N adatom on clean α-Al2O3(0001), coverage of 0.73 nm⁻² / r2SCAN+rVV10 / net Bader charge of the adsorbate: -0.53 e / adsorbate-induced shift of the vacuum level: 0.15 eV / magnitude of the net Hirshfeld spin moment on the adsorbate: 0.82 μB
clean NiSi(010) (Pnma setting, b the shortest axis), C atom (bonded to 2 F, and to 2 Si of the surface) of intact adsorbed CF2, surface coverage 0.89 nm⁻² / PBEsol ΔSCF on r2SCAN+rVV10 geometries (remark: its lab check passed, but had no case like this; the thin slab distorts; the surface is metastable, as it has a lower form; at best metastable, as a reacted form is lower; a bond of the surface opens) / C 1s binding energy (referenced to the Fermi level, calibrated to one measured line): 287.05 eV
H2O adsorbed on aminated monoclinic HfO2(001), with 3.8 bridging NH2 and 3.8 bridging OH per nm², coverage 0.95 per nm², intact / rev-vdW-DF2//r2SCAN+rVV10 (remark: not checked against measurements; the surface is metastable, as it has a lower form; at best metastable, as a reacted form is lower in r2SCAN+rVV10) / E_ads (negative for stable adsorption): -0.73 eV
low-density amorphous structure of InGaZnO4 at 5.24 grams per cubic centimetre, O atom (bonded to 1 Ga and 3 Zn; 3.51 Å from the defect) at interstitial H (charge +1; as a hydroxyl; nearest metals In at 2.6 Å, Zn at 2.7 Å, Zn at 2.7 Å, Zn at 2.7 Å and Ga at 3.3 Å) / HSE06 on r2SCAN geometries (remark: such values missed their lab check; a learned potential made the glass) / ¹⁷O quadrupole coupling constant (C_Q): 1.71 MHz
hydroxylated beta-Ga2O3 (010) surface with 5.8 terminal and 5.8 bridging OH groups per square nanometre, reaction O-H* + O-GaMe2* → (O)2GaMe* + CH4 (later ligand exchange; following O-H* + GaMe3 → O-GaMe2* + CH4; the grafted Ga is bonded to one O and one OH of the surface), 1.37 nm² surface cell / transition-state theory on r2SCAN+rVV10 (remark: this method missed its lab check on barriers) / base-10 logarithm of the barrier-crossing rate constant in s⁻¹ at 100 °C: 4.6 / base-10 logarithm of the barrier-crossing rate constant in s⁻¹ at 200 °C: 6.5 / base-10 logarithm of the barrier-crossing rate constant in s⁻¹ at 300 °C: 7.8 / base-10 logarithm of the barrier-crossing rate constant in s⁻¹ at 400 °C: 8.7
amorphous In-Ga-Zn oxide (In:Ga:Zn = 4:2:3), O atom (of a hydroxyl; neighbours Ga at 1.90 Å (which has 5 O), Zn at 1.96 Å (4 O); H at 0.981 Å; 0.98 Å from the defect) at interstitial H (charge -1; as a hydroxyl; nearest metals Zn at 2.4 Å, Ga at 2.5 Å, Zn at 3.0 Å, In at 3.2 Å and Ga at 3.3 Å) / DFT-r2SCAN (remark: not checked against measurements; a learned potential made the glass; it may ionize in a larger cell; metals trap two of the electrons, and in HSE06 such forms are almost never as stable as charge +1; includes a lasting rearrangement of the glass; without the cell's charged background, about 0.2 eV higher per unit of positive charge; with the core hole its sign may differ) / O 1s binding energy shift without final-state effects, relative to the O average in the defect-free film: 0.69 eV / change in the atom's initial-state O 1s binding energy on introducing the defect: 0.65 eV
the reaction Ta(CH3O)2N* → Ta(CH3O)2* + N* on N-terminated ε-TaN(10-11) / RPBE//rev-vdW-DF2 (remark: this method puts whole depositions too far uphill) / ΔE_rxn (species adsorbed separately): 0.93 eV
Pt(MeCp)Me3 adsorbed on Ru(0001), with a quarter layer of O in hcp hollows (2×2), 0.99 intact molecules per nm² / r2SCAN+rVV10 (remark: not checked against measurements; partly dissociated, with a bond stretched by over 18%) / E_ads (negative for stable adsorption): -1.44 eV
bare Ge(100) in the p(2×2) buckled-dimer reconstruction, Cl atom (bonded to Hf; one of 3 alike) of intact adsorbed HfCl4, surface coverage 0.78 nm⁻² / PBEsol ΔSCF on r2SCAN+rVV10 geometries (remark: not checked against measurements) / chemical shift ΔE_b of the chlorine 2p3/2 binding energy relative to chlorine bonded to hafnium in HfCl4 vapour: -2.84 eV
one Ta atom on substrate-free monolayer 1H-WSe2 with a W-centred vacancy including three of its first-shell Se atoms (cut from the top face), at the site where it settles coming from above / r2SCAN+rVV10 / q_Bader(Ta): 1.23 e / Hirshfeld spin population of Ta, N↑ − N↓: 0.09 μB / total magnetic moment: 1 μB / r_min(Ta–Se): 2.56 Å / r_min(Ta–W): 2.69 Å
Al2O3 on the Ga-terminated (001) face of GaAs, Al atom (bonded to 5 O at 1.81 to 1.93 Å; 3.4 Å into the amorphous Al2O3 from the interface) in a stack / r2SCAN ΔSCF on HSE06 geometries (remark: atoms' shifts narrowly missed their lab check; one small model of the interface; the frozen core made Al's shifts 12% off in test molecules) / Al 2p core-level shift with respect to the mean binding energy in the a-Al2O3 interior: 0.03 eV
wurtzite aluminum nitride, C substituting for N (C_N), net charge -1 per defect, number density 1 x 10^20/cm^3, scattering by free charge carriers excluded / HSE06 (partly with r2SCAN force constants) + T-matrix and Boltzmann transport (remark: the same calculation in r2SCAN missed its lab check on dopants that give free carriers; the defect's scattering is probably a little low; the change in the bonds probably reaches beyond the atoms calculated) / avg. phonon-defect scattering rate (ΔIFC only, f = 2 THz): 0.047 ns⁻¹ / avg. phonon-defect scattering rate (ΔIFC only, f = 3 THz): 0.30 ns⁻¹ / avg. phonon-defect scattering rate (ΔIFC only, f = 4 THz): 1.1 ns⁻¹ / avg. phonon-defect scattering rate (ΔIFC only, f = 6 THz): 11 ns⁻¹ / avg. phonon-defect scattering rate (ΔIFC only, f = 8 THz): 28 ns⁻¹ / avg. phonon-defect scattering rate (ΔIFC only, f = 12 THz): 12 ns⁻¹
RuAl (ruthenium aluminide) [No. 221], Zn diffusion via vacancies, Ru-substitutional, in a pair with V_Ru, rich limits at Δμ_i = 0 or zero vacancy formation energy, whichever is reached first, without other compounds / DFT-r2SCAN (remark: this method missed its lab check; an upper bound; diffusion in real samples may be far faster) / Ru-rich activation energy for diffusion via equilibrium vacancies: 3.91 eV / Al-rich activation energy for diffusion via equilibrium vacancies: 2.48 eV
Li2Ga [Cmcm], r2SCAN structure, axes c < a < b / DFT-HSE06 / (ρ₀λ)_a, constant mean free path: 17.0 ×10⁻¹⁶ Ω m² / b-axis ρ₀λ figure of merit in the constant-mean-free-path approximation: 21.4 ×10⁻¹⁶ Ω m² / ρ₀λ product along c (constant mean free path approximation): 11.9 ×10⁻¹⁶ Ω m² / resistivity-mean free path product ρλ in the constant-λ approximation (from the orientationally averaged conductivity): 15.8 ×10⁻¹⁶ Ω m²
an O vacancy near the interface of amorphous HfO2 on amorphous InGaZnO4, 6.7 Å into the amorphous InGaZnO4 from interface 2, total charge 0, reaction: the O vacancy + H2 → 2 H on its cations / HISS (remark: one path at one site in one model; may include a change elsewhere in the stack; not checked against measurements) / ΔE_TS vs. neutral site + H2(g): 1.42 eV
process e⁻ + TaCl4(OCH2CF3) → TaCl4 + OCH2CF3⁻ (dissociative attachment, gas phase) / PBE0-D3(BJ)//ωB97X-D3(BJ) (remark: not checked against measurements) / thermodynamic energy threshold E_thr at 0 K: 1.55 eV
(22-45)/(22-45) symmetric tilt interface with common [1-100] axis between two grains of hcp Zr / DFT-PBEsol (remark: not checked against measurements; the work of separation may be too high; may not be converged; may depend on the cell's size; the boundary is a wide layer) / work of separation: 3.26 J/m2
the gas-phase dissociative electron attachment e⁻ + 4-FC6H4NH2 → C6H4F⁻ (SMILES Fc1cc[c]cc1) + NH2, parent molecule: 4-fluoroaniline / B2GP-PLYP-D3(BJ)//ωB97X-D3(BJ) (remark: not checked against measurements) / thermodynamic energy threshold E_thr at 0 K: 3.12 eV
amorphous In-Ga-Zn-O (In:Ga:Zn = 4:1:1), O atom (bonded to 3 In and 1 Ga at 1.99 to 2.24 Å), defect-free, melt-quenched sample 4 / r2SCAN with semicore states (remark: such values missed their lab check; a learned potential made the glass) / ¹⁷O quadrupole coupling constant (C_Q): 2.94 MHz
gas-phase reaction Si(tBu)(OMe)3 → SiH(OMe)3 + Me2C=CH2 / PBE0-D3(BJ) / imaginary frequency of the transition state (absolute value): 659 cm⁻¹ / interatomic distance between carbon and hydrogen in the transition state, for the bond that breaks: 1.720 Å / interatomic distance between silicon and carbon in the transition state, for the bond that breaks: 2.164 Å / d(Si-H) of the forming bond in the transition state: 1.597 Å
AlH2(iPr-amd) adsorbed on Al/Co-terminated CoAl(110), iPr-amd: N,N'-diisopropylacetamidinate / rev-vdW-DF2 / ΔZPE of adsorption: -0.01 eV / net Bader charge of the adsorbate: 0.42 e / ΔΦ upon adsorption (1 adsorbate per 1.6 nm²): -1.20 eV / highest-frequency harmonic mode of the adsorbate: 3068 cm⁻¹
amorphous Si3N4 with 4.3 NH2 and 4.3 NH per nm², reaction [C2H3O2]* + Hf(OiPr)4 → OiPr* + [C2H3O2]Hf(OiPr)3 (Hf(OiPr)4 = tetraisopropoxohafnium) at a full inhibitor layer of acetic acid (bound by AcOH + NH2* → C2H3O2* + NH3; 4.3 per nm²), less one molecule per cell,, 1.16 nm² cell, gas at 10 Pa / transition-state theory on rev-vdW-DF2//r2SCAN+rVV10 (remark: not checked against measurements; crowded by its periodic images; from a constrained structure, not a true saddle; its edge-sharing tetrahedra may be unusually reactive; one patch of a glass that a learned potential made; the slab has a lower form; with estimated vibrations) / log₁₀ of the net reaction rate per surface site (s⁻¹) at 150 °C, side reactions ignored: -17.1 / log₁₀ of the net reaction rate per surface site (s⁻¹) at 250 °C, side reactions ignored: -15.0 / log₁₀ of the net reaction rate per surface site (s⁻¹) at 350 °C, side reactions ignored: -13.6
Si(111), with one H on each top Si atom, etch step (*Si)SiH2Cl + H2O(g) → *SiH + SiH2Cl(OH)(g) (H2O breaking the last Si-Si back bond), 1.15 nm² cell / transition-state theory on rev-vdW-DF2//r2SCAN+rVV10 (remark: r2SCAN+rVV10 missed its lab check on barriers) / lg(r/s⁻¹) per free surface site at 25 °C, starting from the gas at a pressure of 1 Torr: -16.4 / lg(r/s⁻¹) per free surface site at 250 °C, starting from the gas at a pressure of 1 Torr: -8.4 / lg(r/s⁻¹) per free surface site at 600 °C, starting from the gas at a pressure of 1 Torr: -4.0 / base-10 logarithm of the forward rate constant in s⁻¹ at 25 °C, with the adsorbed state as the initial state: -9.8 / base-10 logarithm of the forward rate constant in s⁻¹ at 250 °C, with the adsorbed state as the initial state: -1.0
polar orthorhombic (space group No. 29) Hf0.5Zr0.5O2 co-substituted with La (6.25% of cation sites) and Al (6.25% of cation sites) plus compensating O-site vacancies (3.12% of O sites), stress-free, Hf14Zr14La2Al2O62 SQS supercell, one configuration / DFT-HSE06 (remark: not checked against measurements; the polar phase is strongly distorted) / mean optical dielectric constant: 4.40